Calculated properties

reduced-density amorphous InGaZnO4 (ρ = 5.53 g cm⁻³), O atom (neighbours Zn at 1.91 Å (which has 4 O), Zn at 2.07 Å (5 O), In at 2.14 Å (4 O), In at 2.23 Å (5 O); 2.37 Å from the defect) at an O vacancy (charge +1; the missing O was bonded to 2 In and 2 Zn; nearest metals In at 1.9 Å, In at 2.2 Å, Zn at 2.4 Å, Zn at 3.1 Å and Zn at 3.6 Å) / r²SCAN (remark: not checked against measurements; a learned potential made the glass; this form is never the stable one in HSE06) / ¹⁷O isotropic hyperfine coupling constant: -57.9 MHz / principal value of A(¹⁷O) with the smallest magnitude: -49.1 MHz / principal value of A(¹⁷O) with the second-largest magnitude: -49.9 MHz / ¹⁷O hyperfine coupling Azz (largest-magnitude principal value): -74.6 MHz
amorphous GaZnO_x (Ga/Zn = 1/1), O atom (neighbours Ga at 1.83 Å (which has 3 O), Ga at 1.90 Å (4 O), Zn at 2.14 Å (5 O); 2.95 Å from the defect) at an O vacancy (charge +1; the missing O was bonded to 2 Ga and 1 Zn; nearest metals Ga at 1.9 Å, Zn at 1.9 Å, Ga at 2.5 Å, Zn at 3.0 Å and Ga at 3.4 Å) / HSE06 on r²SCAN geometries (remark: not checked against measurements; a learned potential made the glass; this form is never the stable one in HSE06) / ¹⁷O isotropic hyperfine coupling constant: -34.9 MHz / principal value of A(¹⁷O) with the smallest magnitude: -21.2 MHz / principal value of A(¹⁷O) with the second-largest magnitude: -21.5 MHz / ¹⁷O hyperfine coupling Azz (largest-magnitude principal value): -62.0 MHz
amorphous phase of In-Ga-Zn-O with 3:1:1 cation stoichiometry, O atom (neighbours In at 2.11 Å (which has 6 O), In at 2.13 Å (4 O), In at 2.26 Å (5 O); 2.68 Å from the defect) at an O vacancy (charge +1; the missing O was bonded to 3 In; nearest metals In at 2.1 Å, In at 2.1 Å, In at 2.1 Å, Ga at 3.5 Å and In at 3.8 Å) / LAK on r²SCAN geometries (remark: not checked against measurements; a learned potential made the glass; this form is never the stable one in HSE06) / ¹⁷O isotropic hyperfine coupling constant: -76.0 MHz / principal value of A(¹⁷O) with the smallest magnitude: -61.0 MHz / principal value of A(¹⁷O) with the second-largest magnitude: -62.0 MHz / ¹⁷O hyperfine coupling Azz (largest-magnitude principal value): -104 MHz
amorphous phase of In-Ga-Zn-O with 1:1:2 cation stoichiometry, O atom (neighbours Ga at 1.83 Å (which has 3 O), Zn at 1.94 Å (4 O), Zn at 1.97 Å (4 O); 2.73 Å from the defect) at an O vacancy (charge +1; the missing O was bonded to 1 In, 1 Ga and 2 Zn; nearest metals Zn at 1.8 Å, Ga at 1.9 Å, In at 2.2 Å, Zn at 2.4 Å and In at 3.4 Å) / HSE06 on r²SCAN geometries (remark: not checked against measurements; a learned potential made the glass; it may ionize in a larger cell; this form is never the stable one in HSE06) / ¹⁷O isotropic hyperfine coupling constant: -50.1 MHz / principal value of A(¹⁷O) with the smallest magnitude: -38.4 MHz / principal value of A(¹⁷O) with the second-largest magnitude: -38.7 MHz / ¹⁷O hyperfine coupling Azz (largest-magnitude principal value): -73.4 MHz
amorphous In-Ga oxide (In:Ga = 1:2), O atom (neighbours Ga at 1.82 Å (which has 3 O), Ga at 1.92 Å (4 O), In at 2.11 Å (6 O); 3.21 Å from the defect) at an O vacancy (charge +1; the missing O was bonded to 3 Ga; nearest metals Ga at 2.0 Å, Ga at 2.1 Å, Ga at 2.4 Å, Ga at 2.8 Å and Ga at 3.3 Å) / LAK on r²SCAN geometries (remark: not checked against measurements; a learned potential made the glass; this form is never the stable one in HSE06) / ¹⁷O isotropic hyperfine coupling constant: -30.0 MHz / principal value of A(¹⁷O) with the smallest magnitude: -21.3 MHz / principal value of A(¹⁷O) with the second-largest magnitude: -21.7 MHz / ¹⁷O hyperfine coupling Azz (largest-magnitude principal value): -47.1 MHz
amorphous phase of In-Ga-Zn-O with 3:2:1 cation stoichiometry, O atom (neighbours Ga at 1.85 Å (which has 3 O), In at 2.10 Å (5 O), In at 2.14 Å (5 O); 2.1 Å from the defect) at an O vacancy (charge +1; the missing O was bonded to 3 In and 1 Ga; nearest metals Ga at 1.5 Å, In at 1.9 Å, In at 2.3 Å, In at 2.9 Å and Ga at 3.7 Å) / r²SCAN (remark: not checked against measurements; a learned potential made the glass; this form is never the stable one in HSE06) / ¹⁷O isotropic hyperfine coupling constant: -51.2 MHz / principal value of A(¹⁷O) with the smallest magnitude: -40.6 MHz / principal value of A(¹⁷O) with the second-largest magnitude: -41.0 MHz / ¹⁷O hyperfine coupling Azz (largest-magnitude principal value): -72.1 MHz
amorphous InZnO_x (In/Zn = 5/1), O atom (neighbours In at 2.18 Å (which has 5 O), In at 2.19 Å (6 O), In at 2.25 Å (5 O), In at 2.42 Å (6 O); 3.49 Å from the defect) at an O vacancy (charge +1; the missing O was bonded to 1 In and 2 Zn; nearest metals Zn at 1.8 Å, In at 2.0 Å, Zn at 2.3 Å, In at 3.1 Å and In at 3.6 Å) / LAK on r²SCAN geometries (remark: not checked against measurements; a learned potential made the glass; it may ionize in a larger cell; this form is never the stable one in HSE06) / ¹⁷O isotropic hyperfine coupling constant: -36.3 MHz / principal value of A(¹⁷O) with the smallest magnitude: -27.3 MHz / principal value of A(¹⁷O) with the second-largest magnitude: -27.4 MHz / ¹⁷O hyperfine coupling Azz (largest-magnitude principal value): -54.2 MHz
amorphous phase of In-Ga-Zn-O with 1:3:2 cation stoichiometry, O atom (neighbours Ga at 1.86 Å (which has 3 O), Ga at 1.88 Å (4 O), Zn at 1.96 Å (4 O); 2.74 Å from the defect) at an O vacancy holding one H (charge 0; as H on metal; the missing O was bonded to 1 Ga and 3 Zn; nearest metals Zn at 1.4 Å, Ga at 1.8 Å, Ga at 3.2 Å, Zn at 3.4 Å and Ga at 3.6 Å) / r²SCAN (remark: not checked against measurements; a learned potential made the glass; this form is never the stable one in HSE06) / ¹⁷O isotropic hyperfine coupling constant: -55.2 MHz / principal value of A(¹⁷O) with the smallest magnitude: -44.4 MHz / principal value of A(¹⁷O) with the second-largest magnitude: -44.8 MHz / ¹⁷O hyperfine coupling Azz (largest-magnitude principal value): -76.5 MHz
amorphous Ga2O3, O atom (neighbours Ga at 1.82 Å (which has 3 O), Ga at 1.87 Å (5 O), Ga at 1.93 Å (5 O); 6.1 Å from the defect) at an O vacancy holding one H (charge 0; as H on metal; the missing O was bonded to 3 Ga; nearest metals Ga at 1.8 Å, Ga at 1.8 Å, Ga at 1.9 Å, Ga at 3.1 Å and Ga at 3.7 Å) / LAK on r²SCAN geometries (remark: not checked against measurements; a learned potential made the glass; this form is never the stable one in HSE06) / ¹⁷O isotropic hyperfine coupling constant: -64.1 MHz / principal value of A(¹⁷O) with the smallest magnitude: -53.4 MHz / principal value of A(¹⁷O) with the second-largest magnitude: -53.5 MHz / ¹⁷O hyperfine coupling Azz (largest-magnitude principal value): -85.4 MHz
amorphous InZnO_x (In/Zn = 1/2), O atom (neighbours Zn at 1.91 Å (which has 4 O), Zn at 1.93 Å (4 O), In at 2.03 Å (4 O); 2.35 Å from the defect) at interstitial H (charge 0; as H on metal; nearest metals Zn at 1.8 Å, Zn at 1.8 Å, In at 3.0 Å, In at 3.1 Å and Zn at 3.2 Å) / HSE06 on r²SCAN geometries (remark: a learned potential made the glass; the structure isn't a minimum in HSE06; this form is never the stable one in HSE06) / ¹⁷O isotropic hyperfine coupling constant: -54.0 MHz / principal value of A(¹⁷O) with the smallest magnitude: -33.4 MHz / principal value of A(¹⁷O) with the second-largest magnitude: -33.7 MHz / ¹⁷O hyperfine coupling Azz (largest-magnitude principal value): -95.0 MHz
amorphous phase of In-Ga-Zn-O with 2:1:3 cation stoichiometry, O atom (neighbours Zn at 1.93 Å (which has 4 O), Zn at 2.01 Å (4 O), In at 2.13 Å (6 O), Zn at 2.14 Å (4 O); H at 2.17 Å; 2.17 Å from the defect) with the most spin in its sphere at interstitial H (charge 0; as H on metal; nearest metals Zn at 1.6 Å, Zn at 1.7 Å, Zn at 1.9 Å, Zn at 3.2 Å and Zn at 3.2 Å) / LAK on r²SCAN geometries (remark: a learned potential made the glass; the structure isn't a minimum in HSE06; this form is never the stable one in HSE06) / ¹⁷O isotropic hyperfine coupling constant: -57.0 MHz / principal value of A(¹⁷O) with the smallest magnitude: -31.0 MHz / principal value of A(¹⁷O) with the second-largest magnitude: -31.0 MHz / ¹⁷O hyperfine coupling Azz (largest-magnitude principal value): -110 MHz
amorphous GaZnO_x (Ga/Zn = 1/5), O atom (neighbours Zn at 1.95 Å (which has 3 O), Zn at 1.96 Å (4 O), Zn at 2.10 Å (4 O), Zn at 2.17 Å (5 O); 2.36 Å from the defect) at an O vacancy (charge +1; the missing O was bonded to 1 Ga and 2 Zn; nearest metals Zn at 1.5 Å, Zn at 1.8 Å, Ga at 2.9 Å, Zn at 3.0 Å and Zn at 3.5 Å) / LAK on r²SCAN geometries (remark: not checked against measurements; a learned potential made the glass; it may ionize in a larger cell; this form is never the stable one in HSE06) / ¹⁷O isotropic hyperfine coupling constant: -67.2 MHz / principal value of A(¹⁷O) with the smallest magnitude: -56.4 MHz / principal value of A(¹⁷O) with the second-largest magnitude: -56.8 MHz / ¹⁷O hyperfine coupling Azz (largest-magnitude principal value): -88.3 MHz
amorphous In-Ga oxide (In:Ga = 1:5), O atom (neighbours Ga at 1.85 Å (which has 4 O), Ga at 1.90 Å (3 O), Ga at 1.96 Å (5 O); 3.2 Å from the defect) at an O vacancy holding one H (charge 0; as H on metal; the missing O was bonded to 1 In and 3 Ga; nearest metals Ga at 1.9 Å, Ga at 2.1 Å, In at 2.3 Å, Ga at 2.3 Å and In at 3.5 Å) / r²SCAN (remark: not checked against measurements; a learned potential made the glass; it may ionize in a larger cell; this form is never the stable one in HSE06) / ¹⁷O isotropic hyperfine coupling constant: -109 MHz / principal value of A(¹⁷O) with the smallest magnitude: -100 MHz / principal value of A(¹⁷O) with the second-largest magnitude: -101 MHz / ¹⁷O hyperfine coupling Azz (largest-magnitude principal value): -127 MHz
amorphous phase of In-Ga-Zn-O with 1:1:4 cation stoichiometry, O atom (neighbours Zn at 1.95 Å (which has 3 O), Zn at 1.98 Å (4 O), Zn at 1.99 Å (4 O), In at 2.24 Å (6 O); 3.02 Å from the defect) at an O vacancy (charge +1; the missing O was bonded to 1 In and 2 Zn; nearest metals Zn at 1.6 Å, Zn at 1.7 Å, Zn at 2.7 Å, In at 3.0 Å and In at 3.1 Å) / LAK on r²SCAN geometries (remark: not checked against measurements; a learned potential made the glass; it may ionize in a larger cell; this form is never the stable one in HSE06) / ¹⁷O isotropic hyperfine coupling constant: -75.5 MHz / principal value of A(¹⁷O) with the smallest magnitude: -64.2 MHz / principal value of A(¹⁷O) with the second-largest magnitude: -64.5 MHz / ¹⁷O hyperfine coupling Azz (largest-magnitude principal value): -97.8 MHz
amorphous phase of In-Ga-Zn-O with 5:1:3 cation stoichiometry, O atom (neighbours Ga at 1.86 Å (which has 4 O), In at 2.09 Å (4 O), In at 2.37 Å (6 O), In at 2.43 Å (6 O); 3.34 Å from the defect) at an O vacancy (charge +1; the missing O was bonded to 4 In; nearest metals In at 2.0 Å, In at 2.4 Å, In at 2.6 Å, In at 2.6 Å and Zn at 3.3 Å) / LAK on r²SCAN geometries (remark: not checked against measurements; a learned potential made the glass; it may ionize in a larger cell) / ¹⁷O isotropic hyperfine coupling constant: -61.3 MHz / principal value of A(¹⁷O) with the smallest magnitude: -49.7 MHz / principal value of A(¹⁷O) with the second-largest magnitude: -49.9 MHz / ¹⁷O hyperfine coupling Azz (largest-magnitude principal value): -84.3 MHz
amorphous In-Ga-Zn oxide (In:Ga:Zn = 4:2:3), O atom (neighbours In at 2.11 Å (which has 5 O), In at 2.11 Å (6 O), In at 2.14 Å (4 O); 2.98 Å from the defect) at an O vacancy (charge +1; the missing O was bonded to 3 In; nearest metals In at 1.9 Å, In at 2.2 Å, In at 2.3 Å, Ga at 3.0 Å and Zn at 3.1 Å) / HSE06 on r²SCAN geometries (remark: not checked against measurements; a learned potential made the glass; it may ionize in a larger cell; this form is never the stable one in HSE06) / ¹⁷O isotropic hyperfine coupling constant: -56.7 MHz / principal value of A(¹⁷O) with the smallest magnitude: -46.8 MHz / principal value of A(¹⁷O) with the second-largest magnitude: -47.2 MHz / ¹⁷O hyperfine coupling Azz (largest-magnitude principal value): -76.0 MHz